Relaxed structures from a DFT study of Fe on Si's site in Si3N4 (P63/m)

They can include metastable forms and reference structures, such as a clean host or a free molecule. Learned potentials proposed many of the starting structures, and made any amorphous part.

A periodic cell (FeN192Si143, net moment 4 μB), relaxed in r2SCAN:
336
Lattice="7.6054 -13.173 5.8123 -7.6054 -13.173 -5.8123 15.2108 0 -5.8123" pbc="T T T"
N 10.395 -17.581 -9.446
Si 7.818 -15.85 -9.444
N 6.231 -15.151 -9.443
N 2.394 -13.384 -9.446
N 9.993 -13.374 -9.444
Si 5.184 -12.023 -9.443
Si 9.813 -11.649 -9.444
N 6.585 -11 -9.445
N 10.031 -8.553 -9.445
Si 11.206 -17.083 -7.992
N 3.804 -15.372 -7.992
N 11.408 -15.364 -7.992
N 8.625 -15.349 -7.992
Si 5.396 -14.696 -7.991
Si 2.422 -14.332 -7.992
Si 10.025 -14.325 -7.991
N 5.214 -12.971 -7.99
N 8.979 -11.197 -7.992
Si 7.392 -10.498 -7.991
N 7.601 -8.782 -7.987
Si 9.193 -8.105 -7.991
N 14.186 -24.186 -6.534
Si 11.611 -22.461 -6.518
N 10.034 -21.737 -6.535
N 6.201 -19.966 -6.539
Si 8.995 -18.605 -6.539
Si 6.018 -18.241 -6.539
Si 13.629 -18.198 -6.519
N 2.786 -17.584 -6.539
N 7.611 -17.566 -6.539
N 10.395 -17.581 -6.537
Si 0.209 -15.844 -6.538
Si 7.818 -15.849 -6.539
N -1.374 -15.136 -6.539
N 6.232 -15.147 -6.538
N 13.836 -15.132 -6.539
N -5.214 -13.378 -6.538
N 2.398 -13.38 -6.541
N 9.993 -13.373 -6.54
Si -2.422 -12.016 -6.539
Si 5.184 -12.021 -6.538
Si 12.787 -12.013 -6.538
Si 2.209 -11.657 -6.539
Si 9.814 -11.648 -6.539
N -1.02 -10.995 -6.539
N 3.801 -10.983 -6.536
N 6.585 -11 -6.538
N 11.406 -10.973 -6.539
N 14.19 -10.994 -6.539
Si 4.01 -9.267 -6.535
Si 11.616 -9.257 -6.538
N 2.426 -8.56 -6.537
N 10.031 -8.554 -6.538
N 6.19 -6.791 -6.53
N 13.805 -6.793 -6.539
Si 8.984 -5.433 -6.538
Si 13.621 -5.069 -6.538
N 10.39 -4.417 -6.538
N 13.835 -1.975 -6.538
N 13.819 -19.894 -6.42
Si 14.997 -23.669 -5.085
N 7.608 -21.956 -5.084
N 15.208 -21.952 -5.083
N 12.428 -21.946 -5.075
Si 9.2 -21.279 -5.082
Si 6.228 -20.914 -5.086
Si 13.824 -20.907 -5.052
N 9.021 -19.554 -5.085
N 5.181 -17.791 -5.087
N 12.784 -17.747 -5.069
Si 3.596 -17.087 -5.086
Si 11.193 -17.07 -5.081
N -3.807 -15.357 -5.084
N 3.806 -15.37 -5.086
N 11.403 -15.355 -5.086
N 1.02 -15.337 -5.088
N 8.625 -15.348 -5.086
Si -2.213 -14.687 -5.086
Si 5.397 -14.694 -5.086
Si 12.998 -14.686 -5.085
Si -5.189 -14.323 -5.083
Si 2.428 -14.327 -5.088
Si 10.022 -14.32 -5.086
N -2.396 -12.962 -5.086
N 5.214 -12.97 -5.086
N 12.815 -12.961 -5.085
N 1.372 -11.207 -5.086
N 8.979 -11.199 -5.085
Si -0.211 -10.499 -5.085
Si 7.393 -10.499 -5.086
Si 14.999 -10.499 -5.086
N 0 -8.783 -5.086
N 4.82 -8.767 -5.086
N 7.602 -8.782 -5.086
N 12.426 -8.759 -5.086
N 15.213 -8.783 -5.087
Si 1.591 -8.107 -5.086
Si 9.194 -8.106 -5.085
Si 6.22 -7.744 -5.086
Si 13.831 -7.742 -5.086
N 9.012 -6.381 -5.085
N 12.785 -4.62 -5.085
Si 11.198 -3.918 -5.085
N 11.408 -2.202 -5.085
Si 13 -1.528 -5.083
Si -1.58 -18.198 -3.652
Si 9.814 -24.833 -3.632
N 6.584 -24.167 -3.632
N 11.406 -24.157 -3.627
Si 4.019 -22.433 -3.635
Si 11.618 -22.44 -3.624
N 2.439 -21.717 -3.636
N 10.034 -21.733 -3.629
N 6.199 -19.966 -3.633
N 13.788 -19.964 -3.598
Si 1.379 -18.594 -3.636
Si 8.99 -18.604 -3.632
Si 16.589 -18.603 -3.631
Si 6.016 -18.241 -3.633
Si 13.615 -18.238 -3.625
N 2.789 -17.584 -3.632
N 7.607 -17.565 -3.633
N 10.387 -17.578 -3.63
N 15.208 -17.564 -3.633
N 17.995 -17.587 -3.632
N 0.014 -17.536 -3.63
Si 0.217 -15.825 -3.631
Si 7.818 -15.848 -3.633
Si 15.418 -15.847 -3.634
N -1.374 -15.132 -3.633
N 6.233 -15.145 -3.633
N 13.837 -15.135 -3.632
N 2.403 -13.377 -3.635
N 9.994 -13.373 -3.632
N 17.603 -13.388 -3.629
Si -2.424 -12.013 -3.633
Si 5.184 -12.02 -3.633
Si 12.788 -12.014 -3.632
Si 2.211 -11.655 -3.634
Si 17.413 -11.667 -3.634
Si 9.815 -11.649 -3.632
N -3.805 -10.973 -3.633
N -1.02 -10.996 -3.633
N 3.802 -10.98 -3.635
N 6.586 -10.999 -3.633
N 11.407 -10.974 -3.632
N 14.191 -10.995 -3.632
Si -3.595 -9.257 -3.631
Si 4.01 -9.265 -3.636
Si 11.618 -9.257 -3.633
N 2.426 -8.56 -3.634
N 10.032 -8.555 -3.632
N 17.639 -8.564 -3.636
N -1.407 -6.793 -3.632
N 6.192 -6.791 -3.642
N 13.806 -6.794 -3.632
Si 1.383 -5.431 -3.633
Si 8.985 -5.432 -3.632
Si 16.6 -5.433 -3.632
Si 6.012 -5.066 -3.635
Si 13.623 -5.069 -3.632
N 2.783 -4.408 -3.633
N 7.604 -4.392 -3.632
N 10.391 -4.415 -3.632
N 15.216 -4.394 -3.632
Si 7.814 -2.676 -3.631
N 6.231 -1.967 -3.632
N 8.978 -24.38 -2.18
Si 7.395 -23.672 -2.179
N 0.056 -22.013 -2.18
N 7.606 -21.955 -2.179
N 4.824 -21.935 -2.179
N 12.425 -21.944 -2.171
Si 1.622 -21.26 -2.18
Si 9.198 -21.28 -2.178
Fe -1.369 -20.896 -2.179
Si 6.227 -20.914 -2.179
Si 13.823 -20.916 -2.162
N 9.018 -19.554 -2.179
N 16.617 -19.554 -2.179
N 1.403 -19.547 -2.18
N -2.415 -17.776 -2.18
N 5.181 -17.791 -2.18
N 12.781 -17.782 -2.172
Si 3.596 -17.085 -2.18
Si 11.197 -17.08 -2.177
Si 18.803 -17.091 -2.179
N 3.807 -15.369 -2.18
N 11.407 -15.363 -2.179
N 16.227 -15.355 -2.179
N 19.013 -15.375 -2.179
N 1.021 -15.325 -2.179
N 8.625 -15.348 -2.18
Si -2.213 -14.685 -2.179
Si 5.398 -14.694 -2.18
Si 13 -14.688 -2.179
Si 2.432 -14.322 -2.18
Si 10.025 -14.324 -2.18
Si 17.63 -14.338 -2.179
N -2.398 -12.961 -2.18
N 5.214 -12.969 -2.181
N 12.815 -12.964 -2.179
N 1.373 -11.207 -2.18
N 8.979 -11.199 -2.179
N 16.583 -11.211 -2.179
Si -0.211 -10.499 -2.18
Si 7.393 -10.498 -2.18
Si 15.001 -10.499 -2.179
N -2.786 -8.759 -2.179
N 0 -8.783 -2.18
N 4.82 -8.768 -2.188
N 7.603 -8.782 -2.184
N 12.428 -8.76 -2.18
N 15.215 -8.783 -2.179
Si 1.591 -8.107 -2.181
Si 9.195 -8.105 -2.18
Si 16.809 -8.111 -2.179
Si -1.381 -7.742 -2.179
Si 6.219 -7.743 -2.197
Si 13.833 -7.743 -2.18
N 1.412 -6.381 -2.18
N 9.013 -6.38 -2.179
N 16.631 -6.384 -2.179
N 5.177 -4.609 -2.186
N 12.786 -4.619 -2.18
Si 3.592 -3.909 -2.182
Si 11.2 -3.915 -2.18
N 3.802 -2.193 -2.179
N 8.624 -2.177 -2.179
Si 5.394 -1.517 -2.179
N 6.186 -6.79 -0.761
Si 2.213 -24.828 -0.722
N 3.801 -24.148 -0.728
Si 4.018 -22.433 -0.725
N 2.438 -21.717 -0.723
N 6.198 -19.966 -0.726
Si 1.378 -18.594 -0.724
Si 8.989 -18.605 -0.726
Si 6.015 -18.241 -0.726
Si 13.616 -18.239 -0.723
N 2.788 -17.585 -0.728
N 7.607 -17.565 -0.726
N 10.388 -17.58 -0.725
N 15.208 -17.566 -0.725
N 0.013 -17.538 -0.73
Si 0.215 -15.826 -0.728
Si 7.818 -15.849 -0.727
Si 15.419 -15.85 -0.726
N 6.233 -15.148 -0.728
N 13.836 -15.139 -0.726
N 2.403 -13.378 -0.724
N 9.996 -13.376 -0.726
N 17.599 -13.391 -0.726
Si 5.184 -12.021 -0.728
Si 12.788 -12.015 -0.726
Si 20.388 -12.034 -0.721
Si 2.211 -11.655 -0.726
Si 9.815 -11.651 -0.727
Si 17.412 -11.669 -0.723
N 3.802 -10.98 -0.732
N 6.586 -10.998 -0.726
N 11.407 -10.975 -0.726
N 14.191 -10.995 -0.726
N 19.004 -11.002 -0.706
Si 4.013 -9.263 -0.735
Si 11.618 -9.258 -0.727
N 2.427 -8.559 -0.73
N 10.033 -8.553 -0.727
Si 1.384 -5.431 -0.727
Si 8.986 -5.429 -0.728
Si 6.012 -5.065 -0.734
N 0.001 -4.392 -0.726
N 2.782 -4.406 -0.729
N 7.605 -4.389 -0.726
Si 0.211 -2.676 -0.726
N 1.374 -24.371 0.725
N 4.823 -21.934 0.729
Si 1.588 -21.273 0.728
Si 6.226 -20.914 0.727
N 9.017 -19.554 0.727
N 1.41 -19.549 0.727
N 5.179 -17.792 0.727
N 12.782 -17.784 0.727
Si 3.594 -17.089 0.727
Si 11.197 -17.082 0.727
N 3.804 -15.373 0.727
N 11.408 -15.366 0.726
N 16.228 -15.354 0.728
N 1.019 -15.341 0.729
N 8.624 -15.349 0.727
Si 5.396 -14.699 0.724
Si 13 -14.69 0.727
Si 2.426 -14.33 0.727
Si 10.026 -14.328 0.725
Si 17.631 -14.336 0.728
N 5.213 -12.976 0.721
N 12.816 -12.965 0.727
N 20.423 -12.978 0.732
N 1.37 -11.21 0.726
N 8.98 -11.2 0.728
N 16.58 -11.211 0.729
Si 7.393 -10.496 0.726
Si 15 -10.499 0.728
N 4.823 -8.77 0.717
N 7.604 -8.779 0.724
N 12.431 -8.762 0.725
Si 1.593 -8.106 0.724
Si 9.195 -8.1 0.725
Si 6.22 -7.734 0.694
N 1.415 -6.381 0.726
N 9.017 -6.375 0.726
N 5.18 -4.575 0.71
Si 3.589 -3.899 0.722
N 1.017 -2.175 0.727
N 6.216 -6.721 2.062
Si 6.015 -18.241 2.18
N 7.607 -17.565 2.18
Si 7.817 -15.848 2.18
N 6.23 -15.147 2.179
N 10 -13.38 2.178
Si 5.177 -12.033 2.175
Si 12.789 -12.017 2.18
Si 9.819 -11.657 2.175
N 3.794 -11 2.16
N 6.581 -11.012 2.175
N 11.407 -10.976 2.18
Si 4.006 -9.286 2.16
N 5.178 -17.792 3.633
N 8.623 -15.347 3.633
Si 5.393 -14.7 3.633
Si 10.026 -14.327 3.633
N 5.209 -12.975 3.633
N 12.815 -12.965 3.633
N 8.978 -11.224 3.632
Si 7.386 -10.545 3.633
N 4.784 -8.842 3.633

A periodic cell (FeN192Si143, charge -1, net moment 5 μB), relaxed in r2SCAN:
336
Lattice="7.6054 -13.173 5.8123 -7.6054 -13.173 -5.8123 15.2108 0 -5.8123" pbc="T T T"
N 10.396 -17.581 -9.448
Si 7.817 -15.851 -9.444
N 6.231 -15.15 -9.444
N 2.392 -13.384 -9.446
N 9.991 -13.373 -9.442
Si 5.186 -12.02 -9.446
Si 9.812 -11.647 -9.447
N 6.588 -11 -9.446
N 10.034 -8.552 -9.443
Si 11.212 -17.086 -7.992
N 3.805 -15.371 -7.993
N 11.406 -15.363 -7.99
N 8.623 -15.348 -7.991
Si 5.396 -14.695 -7.992
Si 2.422 -14.331 -7.993
Si 10.025 -14.325 -7.991
N 5.216 -12.971 -7.991
N 8.979 -11.195 -7.993
Si 7.391 -10.496 -7.994
N 7.601 -8.78 -7.981
Si 9.193 -8.105 -7.994
N 14.199 -24.189 -6.538
Si 11.606 -22.449 -6.539
N 10.013 -21.744 -6.526
N 6.198 -19.966 -6.539
Si 8.998 -18.606 -6.538
Si 6.018 -18.242 -6.538
Si 13.625 -18.203 -6.509
N 2.786 -17.582 -6.54
N 7.611 -17.567 -6.538
N 10.395 -17.578 -6.535
Si 7.818 -15.85 -6.539
Si 0.21 -15.847 -6.536
N -1.371 -15.133 -6.539
N 6.232 -15.147 -6.539
N 13.838 -15.125 -6.538
N -5.201 -13.387 -6.533
N 2.399 -13.38 -6.542
N 9.988 -13.371 -6.54
Si -2.42 -12.018 -6.539
Si 5.185 -12.021 -6.539
Si 12.785 -12.014 -6.539
Si 2.21 -11.657 -6.539
Si 9.812 -11.647 -6.54
N -1.016 -10.999 -6.538
N 3.801 -10.984 -6.534
N 6.586 -11 -6.539
N 11.404 -10.973 -6.538
N 14.188 -10.996 -6.541
Si 4.011 -9.268 -6.537
Si 11.614 -9.257 -6.539
N 2.428 -8.559 -6.536
N 10.03 -8.554 -6.539
N 6.189 -6.792 -6.528
N 13.801 -6.791 -6.539
Si 8.986 -5.433 -6.539
Si 13.62 -5.067 -6.539
N 10.391 -4.414 -6.538
N 13.835 -1.973 -6.539
N 13.817 -19.868 -6.38
Si 14.999 -23.662 -5.093
N 7.603 -21.956 -5.076
N 12.424 -21.947 -5.078
N 15.21 -21.948 -5.068
Si 9.195 -21.281 -5.08
Si 6.225 -20.917 -5.086
Si 13.82 -20.898 -5.058
N 9.017 -19.553 -5.082
N 5.18 -17.791 -5.086
N 12.787 -17.716 -5.057
Si 3.592 -17.088 -5.084
Si 11.195 -17.064 -5.078
N -3.808 -15.356 -5.08
N 3.806 -15.37 -5.087
N 1.02 -15.335 -5.089
N 8.622 -15.346 -5.085
N 11.398 -15.348 -5.085
Si -2.212 -14.69 -5.085
Si 5.396 -14.695 -5.086
Si 12.997 -14.686 -5.085
Si -5.187 -14.324 -5.081
Si 2.427 -14.327 -5.087
Si 10.018 -14.316 -5.086
N -2.393 -12.964 -5.085
N 5.215 -12.97 -5.086
N 12.812 -12.96 -5.085
N 1.373 -11.207 -5.086
N 8.979 -11.198 -5.085
Si -0.21 -10.5 -5.086
Si 7.392 -10.499 -5.085
Si 14.998 -10.499 -5.087
N 0.003 -8.783 -5.085
N 4.82 -8.769 -5.085
N 7.602 -8.783 -5.086
N 12.421 -8.758 -5.086
N 15.203 -8.783 -5.095
Si 1.593 -8.107 -5.086
Si 9.193 -8.106 -5.086
Si 6.219 -7.745 -5.086
Si 13.826 -7.742 -5.087
N 9.015 -6.381 -5.085
N 12.785 -4.618 -5.085
Si 11.199 -3.916 -5.085
N 11.409 -2.2 -5.085
Si 13 -1.522 -5.084
Si -1.584 -18.204 -3.662
Si 9.816 -24.831 -3.633
N 6.587 -24.172 -3.631
N 11.406 -24.157 -3.622
Si 4.022 -22.436 -3.637
Si 11.62 -22.438 -3.632
N 2.462 -21.706 -3.644
N 10.032 -21.734 -3.627
N 6.196 -19.967 -3.632
N 13.782 -19.961 -3.589
Si 1.37 -18.602 -3.631
Si 8.988 -18.603 -3.632
Si 16.59 -18.603 -3.634
Si 6.013 -18.242 -3.632
Si 13.613 -18.237 -3.626
N 2.785 -17.583 -3.633
N 7.605 -17.565 -3.631
N 10.384 -17.574 -3.628
N 15.209 -17.563 -3.63
N 17.994 -17.582 -3.631
N 0.013 -17.531 -3.631
Si 0.217 -15.827 -3.63
Si 7.816 -15.849 -3.632
Si 15.419 -15.847 -3.635
N -1.372 -15.126 -3.631
N 6.232 -15.145 -3.632
N 13.838 -15.13 -3.632
N 2.405 -13.377 -3.635
N 9.989 -13.372 -3.631
N 17.6 -13.386 -3.629
Si -2.425 -12.015 -3.633
Si 5.184 -12.02 -3.632
Si 12.787 -12.013 -3.632
Si 2.211 -11.655 -3.633
Si 17.419 -11.662 -3.635
Si 9.813 -11.647 -3.63
N -3.805 -10.974 -3.63
N -1.019 -10.998 -3.633
N 3.802 -10.981 -3.636
N 6.586 -11 -3.632
N 11.405 -10.973 -3.632
N 14.19 -10.995 -3.632
Si -3.595 -9.258 -3.632
Si 4.011 -9.266 -3.634
Si 11.615 -9.257 -3.632
N 2.427 -8.559 -3.634
N 10.03 -8.556 -3.633
N 17.616 -8.571 -3.646
N -1.407 -6.792 -3.632
N 6.191 -6.793 -3.644
N 13.802 -6.793 -3.633
Si 1.382 -5.431 -3.633
Si 8.987 -5.433 -3.631
Si 16.603 -5.434 -3.632
Si 6.013 -5.069 -3.635
Si 13.624 -5.069 -3.632
N 2.783 -4.41 -3.634
N 7.606 -4.394 -3.634
N 10.392 -4.414 -3.632
N 15.216 -4.395 -3.632
Si 7.816 -2.678 -3.632
N 6.233 -1.969 -3.633
N 8.979 -24.381 -2.179
Si 7.396 -23.672 -2.179
N 0.118 -22.044 -2.178
N 7.609 -21.956 -2.176
N 4.834 -21.947 -2.18
N 12.425 -21.947 -2.171
Si 1.617 -21.288 -2.179
Si 9.2 -21.28 -2.178
Fe -1.363 -20.859 -2.179
Si 6.226 -20.918 -2.179
Si 13.82 -20.916 -2.163
N 1.41 -19.553 -2.18
N 9.017 -19.554 -2.178
N 16.62 -19.553 -2.179
N -2.412 -17.77 -2.18
N 5.178 -17.791 -2.179
N 12.782 -17.779 -2.169
Si 3.59 -17.088 -2.179
Si 11.198 -17.08 -2.177
Si 18.803 -17.087 -2.18
N 3.806 -15.369 -2.18
N 11.407 -15.363 -2.18
N 16.229 -15.356 -2.18
N 19.014 -15.372 -2.178
N 1.021 -15.319 -2.179
N 8.624 -15.349 -2.18
Si -2.213 -14.686 -2.179
Si 5.396 -14.694 -2.179
Si 13.001 -14.688 -2.18
Si 2.431 -14.321 -2.179
Si 10.025 -14.324 -2.181
Si 17.629 -14.334 -2.179
N -2.402 -12.961 -2.179
N 5.215 -12.969 -2.18
N 12.814 -12.964 -2.179
N 1.372 -11.207 -2.181
N 8.979 -11.199 -2.177
N 16.583 -11.212 -2.179
Si -0.211 -10.5 -2.18
Si 7.392 -10.497 -2.176
Si 15.003 -10.499 -2.179
N -2.786 -8.76 -2.177
N -0.001 -8.782 -2.183
N 4.819 -8.77 -2.187
N 7.602 -8.782 -2.19
N 12.425 -8.76 -2.181
N 15.21 -8.783 -2.179
N 19.943 -8.833 -2.18
Si 1.591 -8.107 -2.181
Si 9.193 -8.106 -2.178
Si 16.81 -8.114 -2.179
Si -1.382 -7.742 -2.179
Si 6.217 -7.743 -2.196
Si 13.831 -7.744 -2.18
N 1.41 -6.381 -2.181
N 9.017 -6.381 -2.18
N 16.63 -6.384 -2.179
N 5.179 -4.609 -2.19
N 12.787 -4.618 -2.179
Si 3.595 -3.911 -2.182
Si 11.2 -3.914 -2.179
N 3.806 -2.197 -2.18
N 8.625 -2.178 -2.18
Si 5.397 -1.519 -2.179
N 6.182 -6.789 -0.769
Si 2.216 -24.837 -0.727
N 3.806 -24.152 -0.724
Si 4.022 -22.435 -0.722
N 2.463 -21.705 -0.714
N 6.197 -19.967 -0.726
Si 1.368 -18.601 -0.728
Si 8.987 -18.605 -0.726
Si 6.012 -18.242 -0.727
Si 13.617 -18.241 -0.724
N 2.783 -17.583 -0.727
N 7.605 -17.566 -0.726
N 10.387 -17.582 -0.725
N 15.21 -17.567 -0.724
N 0.011 -17.531 -0.729
Si 15.421 -15.851 -0.727
Si 0.215 -15.827 -0.729
Si 7.816 -15.849 -0.727
N 6.232 -15.147 -0.727
N 13.838 -15.14 -0.728
N 2.404 -13.377 -0.724
N 9.998 -13.378 -0.727
N 17.594 -13.39 -0.726
Si 5.185 -12.018 -0.725
Si 12.789 -12.015 -0.726
Si 20.396 -12.02 -0.724
Si 2.212 -11.654 -0.726
Si 9.814 -11.651 -0.723
Si 17.419 -11.664 -0.723
N 3.802 -10.979 -0.737
N 6.588 -11 -0.725
N 11.407 -10.977 -0.728
N 14.192 -10.997 -0.726
N 19.004 -11.001 -0.698
Si 4.014 -9.261 -0.726
Si 11.616 -9.259 -0.728
N 2.423 -8.561 -0.732
N 10.034 -8.554 -0.728
Si 1.383 -5.43 -0.727
Si 8.987 -5.431 -0.725
Si 6.011 -5.066 -0.733
N 0 -4.39 -0.728
N 2.781 -4.405 -0.73
N 7.607 -4.39 -0.73
Si 0.21 -2.673 -0.727
N 1.377 -24.372 0.723
N 4.835 -21.944 0.734
Si 1.59 -21.273 0.723
Si 6.227 -20.916 0.729
N 9.016 -19.554 0.727
N 1.419 -19.547 0.729
N 5.177 -17.792 0.727
N 12.783 -17.787 0.727
Si 3.589 -17.088 0.725
Si 11.199 -17.086 0.726
N 3.804 -15.372 0.727
N 8.625 -15.351 0.725
N 11.412 -15.372 0.721
N 16.23 -15.356 0.727
N 1.019 -15.338 0.729
Si 5.395 -14.694 0.726
Si 13.002 -14.692 0.726
Si 2.425 -14.328 0.729
Si 10.031 -14.333 0.723
Si 17.631 -14.334 0.727
N 5.213 -12.973 0.723
N 12.82 -12.968 0.726
N 20.424 -12.975 0.731
N 1.366 -11.212 0.724
N 8.982 -11.203 0.73
N 16.579 -11.213 0.73
Si 7.394 -10.491 0.734
Si 15 -10.499 0.728
N 4.818 -8.77 0.719
N 7.605 -8.776 0.71
N 12.438 -8.771 0.72
Si 1.586 -8.108 0.722
Si 9.197 -8.101 0.731
Si 6.217 -7.725 0.7
N 1.409 -6.38 0.723
N 9.027 -6.374 0.724
N 5.185 -4.547 0.698
Si 3.592 -3.897 0.72
N 1.017 -2.176 0.728
N 6.215 -6.695 2.022
Si 6.014 -18.24 2.179
N 7.606 -17.563 2.179
Si 7.816 -15.846 2.18
N 6.23 -15.145 2.18
N 10.015 -13.391 2.172
Si 5.184 -12.019 2.177
Si 12.79 -12.019 2.18
Si 9.822 -11.668 2.179
N 3.793 -10.999 2.151
N 6.593 -11.016 2.179
N 11.412 -10.981 2.176
Si 4 -9.274 2.18
N 5.178 -17.791 3.633
N 8.624 -15.346 3.633
Si 5.393 -14.691 3.633
Si 10.03 -14.329 3.633
N 5.207 -12.97 3.633
N 12.819 -12.968 3.632
N 8.988 -11.277 3.631
Si 7.42 -10.521 3.633
